Simulation summary

## Si(110) surface with each topmost Si atom bonded to one H atom, etch step (*Si)(*SiH)SiF2 + HF(g) + HF(g) → (*Si)SiF3 + *SiH2 + HF(g) (HF breaking the Si-Si chain bond, with a second HF as the proton's relay; once the site has reacted with 1 HF), 1.25 nm² surface cell
r2SCAN+rVV10 results
remark: other bonds change too
Δμ_⊥ per cell (outward positive, post-step minus pre-step surface, any gas product gone): -0.11 e Å

## clean InP(110), reaction SiH4(g) → SiH3* + H* (dissociative adsorption; SiH3 goes to the P atom and H to the In atom) at two top atoms that face each other across a trough (bare In and bare P), 1.47 nm² cell
r2SCAN+rVV10 results
transition-state shift in the cell's outward dipole with respect to the surface before the reaction step: 0.04 e Å
product-state change in the outward cell dipole, referenced to the surface before the step: 0.04 e Å

## otherwise clean AlN(10-10), reaction SiH3* → SiH2* + H* (decomposition of an adsorbed fragment; the group's H moves to a surface Al atom that is three or more bonds from its site, and its Si atom bonds to a surface N atom that is two bonds from its site) at two bonded surface atoms (Al-H and N-SiH3), 1.23 nm² cell
r2SCAN+rVV10 results
product-state change in the outward cell dipole, referenced to the surface before the step: -0.19 e Å

## hydroxylated α-Al2O3(0001), with 15.3 bridging OH per nm², reaction O-Zr(NEtMe)3* + H2O → O-Zr(NEtMe)2(OH)* + HNEtMe (co-reactant's ligand exchange; following O-H* + Zr(NEtMe)4 → O-Zr(NEtMe)3* + HNEtMe; the grafted Zr is bonded to one O and two OH of the surface), 1.37 nm² cell
r2SCAN+rVV10 results
μ_after − μ_before for the surface in this step (per cell, outward component, without any gaseous product): -0.12 e Å

## fluorinated wurtzite ZnO(0001), with 5.6 bridging F per nm², etch step *ZnF + HF(g) → *ZnF-F + H (on 1 O), where F is shared with Zn and Zn (HF splitting its H-F bond), at a site with one Zn that starts bonded to O at 1.93, O at 1.93, O at 1.94 and F at 2.07 Å, 1.08 nm² cell
r2SCAN+rVV10 results
remark: the polar slab has an unscreened field
μ_⊥(products adsorbed) − μ_⊥(initial surface) per cell, positive toward the vacuum: -0.08 e Å

## α-cristobalite SiO2(101) with 4.9 single silanols per nm², reaction O-SiH3* + OH → O-SiH2* + H2O (hydrogen abstraction by a radical; following O-H* + SiH3(NiPr2) → O-SiH3* + HNiPr2; the grafted Si is bonded to one O of the surface), 1.63 nm² cell
r2SCAN+rVV10 results
μ_after − μ_before for the surface in this step (per cell, outward component, without any gaseous product): -0.05 e Å

## hydrogen-passivated Ge(100)-2×1 surface with one hydrogen atom on each dimer atom, etch step (*Ge)2(*GeH)Ge• + C2F6(g) → (*Ge)2(*GeH)GeF + CF3(CF2)(g) (the dangling bond taking F from C2F6), 1.28 nm² surface cell
r2SCAN+rVV10 results
difference in outward supercell dipole between the transition state and the starting surface (TS minus surface): 0.00 e Å
TS Hirshfeld charge (reacting Ge atom): 0.10 e
TS Hirshfeld charge (reacting F atom): -0.19 e
TS Hirshfeld charge (reacting C atom): 0.22 e
Δμ_⊥ per cell (outward positive, post-step minus pre-step surface, any gas product gone): -0.20 e Å

## bare (110)-oriented GaAs substrate, etch step *AsH + HCl(g) → Cl (on 1 Ga) + *AsH-H (HCl splitting its H-Cl bond; once the site has reacted with 1 HCl), 1.35 nm² surface cell
r2SCAN+rVV10 results
difference in outward supercell dipole between the transition state and the starting surface (TS minus surface): -0.10 e Å
μ_⊥(products adsorbed) − μ_⊥(initial surface) per cell, positive toward the vacuum: -0.16 e Å